First-principles data

compound	system	theory	remark	result
the reaction SiClF* → SiF* + Cl* on Si-terminated tetragonal MoSi2(112)	-	r2SCAN+rVV10//rev-vdW-DF2	not checked against measurements; the surface itself rearranges	Δ<sub>r</sub>E for separately adsorbed species -0.21 eV
amorphous Si3N4 with 4.3 NH2 and 4.3 NH per nm²	etch step (*N)3Si(NH2) + HF(g) → (*N)2SiF(NH2) + *NH (HF breaking the Si-N back bond), at the Si that starts bonded to N at 1.72, N at 1.75, N at 1.77 and N at 1.77 Å, whose 1.77 Å bond breaks, 1.16 nm² cell	HSE06-D3(BJ)//r2SCAN+rVV10 with a ωB97M-V cluster correction	not checked against measurements; its edge-sharing tetrahedra may be unusually reactive; one patch of a glass that a learned potential made; one site of one small amorphous model; the surface is metastable, as it has a lower form	reaction energy from separated reactants to product -1.15 eV
elementary step CHCHCC* + * → C<sub>2</sub>H<sub>2</sub>* + C2* on Mo(321)	-	RPBE//rev-vdW-DF2	not checked against measurements	Δ<sub>r</sub>E for separately adsorbed species -0.61 eV
amorphous SiO2 with 4.1 OH per nm²	reaction [C2H3O2]* + Mo(NtBu)2(NMe2)2 → NMe2* + [C2H3O2]Mo(NtBu)2(NMe2) (Mo(NtBu)2(NMe2)2 = bis(tert-butylimido)bis(dimethylamido)molybdenum) at a full inhibitor layer of acetic acid (bound by AcOH + OH* → C2H3O2* + H2O; 3.4 per nm²), 1.45 nm² cell	HSE06-D3(BJ)//r2SCAN+rVV10	not checked against measurements; one patch of a glass that a learned potential made; the slab has a lower form	ΔE, separated reactants → adsorbed products -0.82 eV; overall energy change of reaction from isolated reactants to isolated products 0.20 eV
methylated silica glass (SiCOH) with three Si atoms per methyl group (simulation cell Si<sub>30</sub>C<sub>10</sub>O<sub>55</sub>H<sub>30</sub>)	reaction Si-CH3 + NH3 → Si-NH2 + CH4 of one molecule with one Si-CH3 bond, at one 1.83 Å bond picked as typical, with the attacked Si bonded to 3 O and 1 C, and the leaving C to 3 H and 1 Si at angles of 110°, 111° and 111° to the bond	rev-vdW-DF2 on r2SCAN+rVV10 geometries	the same calculation in r2SCAN+rVV10 missed its lab check on reaction energies; the glass is a bond-switching model	reaction energy ΔE (from the isolated molecule and bare glass, byproduct released as gas, negative if favorable) -0.59 eV
clean (110) surface of tungsten	reaction EtOH → OEt* + H* (by O-H scission; EtOH = ethanol), 1.13 nm² cell	r2SCAN+rVV10	not checked against measurements	ΔE, separated reactants → adsorbed products -2.79 eV
CH<sub>2</sub>CHCHCH<sub>2</sub>O* dissociation to CH<sub>2</sub>CHCHCH<sub>2</sub>* + O* at the (10-15) surface of ruthenium	-	r2SCAN+rVV10//rev-vdW-DF2	not checked against measurements	Δ<sub>r</sub>E for separately adsorbed species -1.34 eV
reaction MoH2(cyclo[CCHCHCHCH])(Cp)* → MoH2(Cp)* + cyclo[CCHCHCHCH]* on Si-terminated Mo3Si(110)	-	r2SCAN+rVV10//rev-vdW-DF2	this method puts whole depositions too far uphill	Δ<sub>r</sub>E for separately adsorbed species -0.05 eV
amorphous TiO<sub>2</sub> surface with an OH density of 4.1 nm⁻²	reaction [C6H6N]* + MoO2Cl2 → Cl* + [C6H6N]MoO2Cl at a full inhibitor layer of aniline (bound by aniline + OH* → C6H6N* + H2O; 2.7 per nm²), 1.46 nm² cell	optB88-vdW//r2SCAN+rVV10	not checked against measurements; one patch of a glass that a learned potential made	ΔE, separated reactants → adsorbed products -1.18 eV; overall energy change of reaction from isolated reactants to isolated products 0.00 eV
Rh(CH<sub>2</sub>CHCH<sub>2</sub>)(CO)<sub>2</sub>* + O* → Rh(CH<sub>2</sub>CHCH)(CO)<sub>2</sub>* + OH* step on the (111) surface of Rh	-	r2SCAN+rVV10//rev-vdW-DF2	this method puts whole depositions too far uphill; the slab's lower magnetic state isn't used	Δ<sub>r</sub>E for separately adsorbed species -0.03 eV
conversion of adsorbed Mo(NH)F<sub>5</sub> to adsorbed Mo(HF)NF<sub>4</sub> on Mo/N-terminated β-Mo<sub>2</sub>N(001)	-	optB88-vdW//rev-vdW-DF2	this method puts whole depositions too far uphill	Δ<sub>r</sub>E for separately adsorbed species 0.77 eV
surface reaction CH<sub>3</sub>CH<sub>2</sub>CH(a) → CH<sub>3</sub>CH<sub>2</sub>C(a) + H(a) on the Si termination of TiSi(210) (unit cell axes b < c < a)	-	optB88-vdW//rev-vdW-DF2	not checked against measurements	Δ<sub>r</sub>E for separately adsorbed species 0.40 eV
the reaction IrF6* + SiCl3* → IrF5* + SiCl3F* on Si-terminated IrSi(011) (axes b < a < c)	-	r2SCAN+rVV10//rev-vdW-DF2	this method puts whole depositions too far uphill	Δ<sub>r</sub>E for separately adsorbed species -1.23 eV
Ir(C<sub>2</sub>H<sub>5</sub>)F<sub>5</sub>* + H* → IrF<sub>5</sub>* + C<sub>2</sub>H<sub>6</sub>* step on the (111) surface of Ir	-	rev-vdW-DF2	this method puts whole depositions too far uphill	Δ<sub>r</sub>E for separately adsorbed species -0.16 eV
otherwise hydrogen-covered AlN(0001) surface	reaction SiH4(g) + NH2* → NH(SiH3)* + H2(g) (exchange with a surface group; the molecule's Si atom gives one of its own H atoms to the leaving group, and takes the surface's) at a surface Al atom, H on three top atoms in four, a neighbouring Al bears H, 1.00 nm² cell	RPBE//r2SCAN+rVV10	not checked against measurements; the surface rearranged as it relaxed	reaction energy after desorption of the gaseous product, relative to the separated reactants 0.04 eV
Zn(C<sub>2</sub>H<sub>5</sub>)(hfac)* → Zn(C<sub>2</sub>H<sub>5</sub>)* + hfac* on the Cu(111) surface	hfac: hexafluoroacetylacetonate	RPBE//rev-vdW-DF2	this method puts whole depositions too far uphill	Δ<sub>r</sub>E for separately adsorbed species 0.21 eV
elementary step NH* + O* → OH* + N* on Al<sub>3</sub>Sc(111) with mixed Al/Sc termination	-	rev-vdW-DF2	not checked against measurements	Δ<sub>r</sub>E for separately adsorbed species 1.52 eV
the reaction TiHBr3* + H* → TiBr3* + H2* on Al-terminated Al3Ti(110)	-	r2SCAN+rVV10//rev-vdW-DF2	this method puts whole depositions too far uphill; may include the slab's own magnetism; the program warned about an electronic state	Δ<sub>r</sub>E for separately adsorbed species 0.56 eV
reaction CCCC* → 2 C2* on Al-terminated θ-CuAl2(001)	-	r2SCAN+rVV10//rev-vdW-DF2	not checked against measurements	Δ<sub>r</sub>E for separately adsorbed species 0.17 eV
bare C54-TiSi2(001)	reaction Ru(tmm)(CO)3 → Ru(tmm)(CO)2* + CO* (Ru(tmm)(CO)3 = tricarbonyl(trimethylenemethane)ruthenium) at a full inhibitor layer of butanethiol (bound by BuSH → C4H9S* + H*; 5.1 per nm²), less one molecule per cell,, 1.57 nm² cell	r2SCAN+rVV10	not checked against measurements; the slab has a lower form	ΔE, separated reactants → adsorbed products 0.32 eV
reaction of adsorbed H<sub>2</sub>O with adsorbed Cl to form adsorbed HCl and OH on silicon-terminated RhSi(011) (MnP-type structure with b < a < c)	-	RPBE//rev-vdW-DF2	not checked against measurements	Δ<sub>r</sub>E for separately adsorbed species 0.42 eV
Pt(CH<sub>3</sub>)<sub>2</sub>* → Pt(CH<sub>3</sub>)* + CH<sub>3</sub>* on Si-terminated PtSi(011) (lattice parameters b < a < c)	-	r2SCAN+rVV10//rev-vdW-DF2	this method puts whole depositions too far uphill; a pose with a barely broken bond is lower	Δ<sub>r</sub>E for separately adsorbed species -0.98 eV
Al(C<sub>2</sub>H<sub>5</sub>)Cl<sub>2</sub>(a) → Al(C<sub>2</sub>H<sub>5</sub>)Cl(a) + Cl(a) on CoAl(110)-Al/Co	-	RPBE//rev-vdW-DF2	this method puts whole depositions too far uphill	Δ<sub>r</sub>E for separately adsorbed species -0.31 eV
fluorinated wurtzite ZnO(10-10) with 11.9 F/nm²	ligand transfer F* + AlCl3 → Cl* + AlFCl2, which hands Cl to a top Zn atom (originally bonded to 4 F and 1 O), 1.34 nm² cell	ωB97M-V//r2SCAN+rVV10	not checked against measurements; other bonds change too; the surface is metastable, as it has a lower form	ΔE<sub>r</sub> from isolated reactants to desorbed products -0.76 eV; reaction energy from the separated reactants to the adsorbed products, before desorption -3.50 eV; product desorption energy 2.75 eV
dissociation of adsorbed cyclo[CH(SiCl)CHCHCHCH] into adsorbed Cp and adsorbed SiCl on Ru/Si-terminated CsCl-type RuSi(110)	-	RPBE//rev-vdW-DF2	not checked against measurements	Δ<sub>r</sub>E for separately adsorbed species 0.39 eV
breakup of surface-bound N<sub>2</sub> into 2 adsorbed N on RuAl(100) terminated by Al	-	rev-vdW-DF2	not checked against measurements	Δ<sub>r</sub>E for separately adsorbed species -0.50 eV
amorphous Al2O3 with 7.2 OH per nm²	reaction O-H* + MoCp2H2 → O-MoH2(C5H5)* + CpH (MoCp2H2 = bis(cyclopentadienyl)dihydridomolybdenum) at a full inhibitor layer of acetylacetone (enol) (bound by Hacac + OH* → C5H7O2* + H2O; 3.6 per nm²), less one molecule per cell,, 1.11 nm² cell	r2SCAN+rVV10	not checked against measurements; one patch of a glass that a learned potential made; the separated products may be too high; the slab has a lower form	overall energy change of reaction from isolated reactants to isolated products 1.47 eV
silicon-rich hydrogenated amorphous silicon nitride (SiN:H) with 13% H (modelled as Si52N56H16)	reaction Si-N + NH3 → Si-NH2 + H-N of one molecule with one Si-N bond, lowest found in a search over such bonds	r2SCAN on r2SCAN+rVV10 geometries	the same calculation in r2SCAN+rVV10 missed its lab check on reaction energies; the glass is a bond-switching model	energy of the product minus that of the free molecule plus the empty glass -0.54 eV
elementary step COOH* + * → CO* + OH* on Co(0001)	-	RPBE//rev-vdW-DF2	not checked against measurements	Δ<sub>r</sub>E for separately adsorbed species -0.93 eV
reaction AlH(N(CH3)3)* → AlH* + N(CH3)3* on Al-terminated γ-TiAl(110)	-	rev-vdW-DF2	this method puts whole depositions too far uphill	Δ<sub>r</sub>E for separately adsorbed species -0.25 eV
otherwise H-covered Si(110)	reaction AsH2C(CH3)3(g) → AsHC(CH3)3* + H* (dissociative adsorption) at two top atoms that surface each other across a trough (bare Si and bare Si), 1.25 nm² cell	HSE06-D3(BJ)//r2SCAN+rVV10	not checked against measurements	reaction energy relative to the separated reactants -2.85 eV
reaction Al(Me-amd)* → Al* + Me-amd* on Ni(111)	Me-amd: N,N'-dimethylacetamidinate	rev-vdW-DF2	this method puts whole depositions too far uphill	Δ<sub>r</sub>E for separately adsorbed species 0.83 eV